Q: What does r2SCAN+rVV10 + harmonic transition-state theory on rescaled r2SCAN geometries and vibrations give for interstitial B diffusion in ruthenium oxide (space group P4_2/mnm, No. 136) (fastest direction: [001], at 1 bar B2H6 and 1 bar H2, dilute limit, compound formation neglected) (remark: not checked against measurements; run without spin, though r2SCAN would give the crystal moments; beyond the dilute limit, so only a formal value)?
A: The common logarithm of the permeability coefficient in atoms per metre per second at 100 °C is 38.3, the common logarithm of the permeability coefficient in atoms per metre per second at 400 °C is 33.5 and the common logarithm of the permeability coefficient in atoms per metre per second at 800 °C is 31.4.

Task: estimate the RPBE + harmonic transition-state theory on rescaled r2SCAN geometries and vibrations result for interstitial O diffusion in tungsten mononitride (space group Pm-3m, No. 221) (resting configuration: O substitutes for N and expels it, in 1 bar H2O + 1 bar H2, ideal dilute solution without compound formation) (remark: not checked against measurements; the lowest interstitial has a host atom off its site, which may take a high barrier to reach; in the undisturbed crystal it would dissolve less, bind to vacancies much more strongly and perhaps move faster; one hop wasn't confirmed by a DFT saddle, so a barrier may be higher; a lower path may have been missed; reaching this path from the most stable site may cost more).
Answer: common logarithm of the permeability coefficient in atoms per metre per second at 100 °C -63.9, common logarithm of the permeability coefficient in atoms per metre per second at 400 °C -26.4 and common logarithm of the permeability coefficient in atoms per metre per second at 800 °C -8.8

Q: What does r2SCAN+rVV10 + harmonic transition-state theory on rescaled r2SCAN geometries and vibrations give for interstitial F diffusion in vanadium mononitride (space group P-6m2, No. 187) (F pushing N off its site, fastest, nearly isotropic direction, partial pressures of HF and H2 both 1 bar, treated as dilute with compound formation neglected) (remark: not checked against measurements; a lower path may have been missed)?
A: The common logarithm of the permeability coefficient in atoms per metre per second at 100 °C is -100.3, the common logarithm of the permeability coefficient in atoms per metre per second at 400 °C is -47.6 and the common logarithm of the permeability coefficient in atoms per metre per second at 800 °C is -23.1.

Task: estimate the RPBE + harmonic transition-state theory on rescaled r2SCAN geometries and vibrations result for interstitial Br diffusion in vanadium disilicide (space group P6_222, No. 180) (stable site: Br in place of Si, Si pushed out, fastest path inside the (001) plane, 1 bar partial pressure of Br2, dilute, no compound forming) (remark: not checked against measurements; the lowest interstitial has a host atom off its site, which may take a high barrier to reach; in the undisturbed crystal it would dissolve less, bind to vacancies much more strongly and perhaps move faster; the small cell strains the saddle, raising its energy).
Answer: common logarithm of the permeability coefficient in atoms per metre per second at 100 °C -111.1, common logarithm of the permeability coefficient in atoms per metre per second at 400 °C -54.3 and common logarithm of the permeability coefficient in atoms per metre per second at 800 °C -27.8

Q: What does r2SCAN+rVV10 + harmonic transition-state theory on rescaled r2SCAN geometries and vibrations give for interstitial S diffusion in titanium trialuminide (space group I4/mmm, No. 139) (direction of highest diffusivity, in the (001) plane, exposed to S2 at 1 bar, treated as a dilute solid solution with no compound precipitation) (remark: not checked against measurements; one saddle of the network is mostly a move of host atoms, with an assumed prefactor)?
A: The common logarithm of the permeability coefficient in atoms per metre per second at 100 °C is -8.8, the common logarithm of the permeability coefficient in atoms per metre per second at 400 °C is 2.7 and the common logarithm of the permeability coefficient in atoms per metre per second at 800 °C is 8.1.

Task: estimate the PBEsol + harmonic transition-state theory on rescaled r2SCAN geometries and vibrations result for interstitial Br diffusion in copper (space group Fm-3m, No. 225) (via kick-out of Cu by Br, p(HBr) = p(H2) = 1 bar, assuming the dilute limit and no compound formation) (remark: not checked against measurements; the small cell strains the interstitial, raising its energy; the small cell strains the saddle, raising its energy; one saddle of the network is mostly a move of host atoms, with an assumed prefactor; one hop wasn't confirmed by a DFT saddle, so a barrier may be higher).
Answer: common logarithm of the permeability coefficient in atoms per metre per second at 100 °C -66.9, common logarithm of the permeability coefficient in atoms per metre per second at 400 °C -29.2 and common logarithm of the permeability coefficient in atoms per metre per second at 800 °C -11.7

Q: What does RPBE + harmonic transition-state theory on rescaled r2SCAN geometries and vibrations give for Cl migration by the interstitial mechanism in HfN (space group Fm-3m) (at rest Cl takes a site of N and pushes that atom out, under 1 bar each of HCl and H2, as if the solution stayed dilute and no compound formed) (remark: not checked against measurements; the small cell strains the interstitial, raising its energy; the small cell strains the saddle, raising its energy)?
A: The common logarithm of the permeability coefficient in atoms per metre per second at 100 °C is -119.4, the common logarithm of the permeability coefficient in atoms per metre per second at 400 °C is -58.6 and the common logarithm of the permeability coefficient in atoms per metre per second at 800 °C is -30.4.

Q: What does PBEsol + harmonic transition-state theory on rescaled r2SCAN geometries and vibrations give for interstitial He diffusion in zirconium disilicide (space group Cmcm, No. 63) (fast axis [001], p(He) = 1 bar, dilute-limit approximation, compound formation neglected) (remark: not checked against measurements; reaching this path from the most stable site may cost more)?
A: The common logarithm of the permeability coefficient in atoms per metre per second at 100 °C is -42.5, the common logarithm of the permeability coefficient in atoms per metre per second at 400 °C is -16.6 and the common logarithm of the permeability coefficient in atoms per metre per second at 800 °C is -4.5.